{"formula": "trigonal Ca2MgO3", "sg": "P-3m1", "xc": "HSE06", "calculated band gap Eg [eV]": 5.73}
{"formula": "rhombohedral ordered InP0.5As0.5", "sg": "R3m", "case": "+2% (0001) biaxial strain", "xc": "r2SCAN", "strain energy [meV per atom]": 8.629, "mean biaxial stress (tension positive) [GPa]": 2.474}
{"formula": "rhombohedral Ta2CrMn3", "sg": "R-3m", "xc": "PBEsol+SOC", "density of states within about 0.4 eV of the Fermi energy [states/eV per atom]": 1.250, "largest atomic spin magnetic moment [μ_B]": 0.847, "largest orbital moment magnitude on any atom [μ_B]": 0.007}
{"formula": "tetragonal Ta2Au", "sg": "P4/nmm", "xc": "MACE-MPA-0 (machine-learned potential)", "lowest Γ-point phonon frequency excluding acoustic modes (imaginary reported as negative) [cm^-1]": 65.25}
{"formula": "tetragonal SrPd2As2", "sg": "I4/mmm", "xc": "BLYP", "density of states within about 0.2 eV of the Fermi energy [states/eV per atom]": 0.444}
{"formula": "Nb3IrPt2", "sg": "P4/mmm", "xc": "PBEsol", "ρλ figure of merit for basal-plane transport [10⁻¹⁶ Ω m²]": 6.601, "ρλ figure of merit for c-axis transport [10⁻¹⁶ Ω m²]": 13.94, "ν (Hill average)": 0.292, "longitudinal wave speed cL in a polycrystal [km s⁻¹]": 5.344, "isotropic aggregate VS [km s⁻¹]": 2.895, "Debye temperature from elastic constants [K]": 383.6}
{"formula": "monoclinic ordered Sn0.1Si0.3Ge0.6", "sg": "Cm", "case": "shear strain of +3.38% between the [010] and [100] directions", "xc": "r2SCAN", "remark": "without LO-TO splitting", "highest Γ-point phonon frequency [cm^-1]": 399}
{"formula": "hexagonal PtZn3", "sg": "P6_3/mmc", "xc": "PET-MAD-S 1.6 (machine-learned potential)", "lowest Γ-point phonon frequency excluding acoustic modes (imaginary reported as negative) [cm^-1]": 69.22}
{"formula": "cubic ordered SrS0.75Se0.25", "sg": "Pm-3m", "xc": "mBJ", "electron band mass [mₑ]": 0.48}
{"formula": "trigonal ordered Zr0.5Ti0.5N", "sg": "P-3m1", "xc": "r²SCAN+D3(BJ)", "cell volume per atom [Å3/atom]": 10.7}
{"formula": "monoclinic RbPBr6", "sg": "C2/m", "case": "+1.5% (001) biaxial strain", "xc": "LDA", "remark": "without LO-TO splitting", "highest Γ-point phonon frequency [cm^-1]": 354}
{"formula": "orthorhombic CuInAl2Ga2O8", "sg": "Imm2", "xc": "HSE06", "remark": "doubtful: it includes the strain energy of another functional's geometry", "E_mix (ref. CuInAl4O8 and CuInGa4O8, both F-43m) [meV per atom]": 4.856}